First-principles data

Crystal; Symmetry; Method; Result
La2Ir2Zn; Immm; DFT (r2SCAN); "shortest Ir–Zn bond length 2.62 Å; shortest La–Ir bond length 3.03 Å"
Na3CrNp3S8; R-3m; DFT (r2SCAN); "shortest Cr–S bond length 2.52 Å; shortest Np–S bond length 2.76 Å; shortest Na–S bond length 2.88 Å"
Ba3NBr3; C2/m; r2SCAN+rVV10; "shortest Ba–N bond length 2.37 Å; shortest Ba–Br bond length 3.23 Å"
Y3Cu4Ge2Si2; Immm; DFT (r2SCAN); "shortest Cu–Si bond length 2.48 Å; distance between nearest germanium atoms 2.52 Å; shortest Y–Ge bond length 2.89 Å; shortest Y–Si bond length 2.96 Å"
Fr2NaLuI6; Fm-3m; r2SCAN+rVV10; "shortest Lu–I bond length 2.95 Å; shortest Na–I bond length 3.08 Å; shortest Fr–I bond length 4.26 Å"
BaCo4B4; P4_2/n; DFT (r2SCAN); "distance between nearest boron atoms 1.82 Å; shortest Co–B bond length 1.99 Å; shortest Ba–B bond length 2.87 Å"
KFeUS3; Cmcm; DFT (r2SCAN); "shortest Fe–S bond length 2.30 Å; shortest U–S bond length 2.73 Å; shortest K–S bond length 3.20 Å"
PdSe2; C2/m; DFT (r2SCAN); "distance between nearest selenium atoms 2.38 Å; shortest Pd–Se bond length 2.52 Å"
Ca5Mg4Al; P4/mmm; DFT (r2SCAN); "shortest Ca–Al bond length 3.27 Å; shortest Ca–Mg bond length 3.41 Å"
IrV3Te8; C2/m; r2SCAN+rVV10; "shortest V–Te bond length 2.61 Å; shortest Ir–Te bond length 2.66 Å"
RbCuMnSe2; I-4m2; DFT (r2SCAN); "shortest Cu–Se bond length 2.52 Å; shortest Mn–Se bond length 2.52 Å; shortest Rb–Se bond length 3.58 Å"
K3Cu8Te2S4; C2/m; DFT (r2SCAN); "shortest Cu–S bond length 2.25 Å; shortest Cu–Te bond length 2.63 Å; shortest K–S bond length 3.18 Å"
Sc5Ge2; C2/c; DFT (r2SCAN); shortest Sc–Ge bond length 2.72 Å
Ta3CrAl2C; Fd-3m; DFT (r2SCAN); "shortest Ta–C bond length 2.21 Å; shortest Cr–Al bond length 2.54 Å"
Pt15ZnSn4; P4/mmm; DFT (r2SCAN); "distance between nearest platinum atoms 2.75 Å; shortest Pt–Zn bond length 2.75 Å; shortest Pt–Sn bond length 2.80 Å"
Tl2Pb3Br8; C2/m; r2SCAN+rVV10; "shortest Pb–Br bond length 2.95 Å; shortest Tl–Br bond length 3.24 Å"
LiCe2AgO2Te2; P-4m2; DFT (r2SCAN); "shortest Ce–O bond length 2.39 Å; shortest Ag–Te bond length 2.82 Å; shortest Li–Te bond length 2.82 Å"
MnPt7Si2; I4/mmm; DFT (r2SCAN); "shortest Pt–Si bond length 2.42 Å; shortest Mn–Pt bond length 2.80 Å"
Hf2Co2In; Immm; DFT (r2SCAN); "distance between nearest cobalt atoms 2.18 Å; shortest Co–In bond length 2.63 Å; shortest Hf–Co bond length 2.70 Å"
Ag5Co3F12; P-62m; r2SCAN+U; "shortest Co–F bond length 1.96 Å; shortest Ag–F bond length 2.46 Å"
ScZrCu2; Cmcm; DFT (r2SCAN); "distance between nearest copper atoms 2.67 Å; shortest Sc–Cu bond length 2.68 Å; shortest Zr–Cu bond length 2.77 Å"
SrCd5Cl12; C2/m; r2SCAN+rVV10; "shortest Cd–Cl bond length 2.63 Å; shortest Sr–Cl bond length 2.86 Å"
BaVO3; Cm; r2SCAN+U; "shortest V–O bond length 1.81 Å; shortest Ba–O bond length 2.83 Å"
MgPd8; I4/mmm; DFT (r2SCAN); "shortest Mg–Pd bond length 2.76 Å; distance between nearest palladium atoms 2.76 Å"
C17H15NO4S; P-1; r2SCAN+rVV10; "shortest C–H bond length 1.08 Å; shortest C–O bond length 1.22 Å; shortest C–N bond length 1.30 Å; distance between nearest carbon atoms 1.38 Å; shortest O–S bond length 1.43 Å"
IrInGe; Pnma; DFT (r2SCAN); "shortest Ir–Ge bond length 2.55 Å; shortest Ir–In bond length 2.82 Å"
PdTi4Se8; R-3m; DFT (r2SCAN); "shortest Ti–Se bond length 2.56 Å; shortest Pd–Se bond length 2.68 Å"
NaPrP2S6; P21/c; DFT (r2SCAN); "shortest P–S bond length 2.00 Å; shortest Pr–S bond length 2.95 Å; shortest Na–S bond length 2.97 Å"
C17H13CuN3O6; C2; r2SCAN+rVV10; shortest N–Cu bond length 1.98 Å
Mn4O3F5; Imm2; r2SCAN+U; "shortest Mn–O bond length 1.88 Å; shortest Mn–F bond length 2.03 Å"
TaNb2Rh3; P4/mmm; DFT (r2SCAN); "shortest Ta–Rh bond length 2.76 Å; shortest Nb–Rh bond length 2.78 Å"
CuNiFeTe3; P2_1/m; r2SCAN+rVV10; "shortest Ni–Te bond length 2.48 Å; shortest Cu–Te bond length 2.56 Å; shortest Ni–Fe bond length 2.62 Å"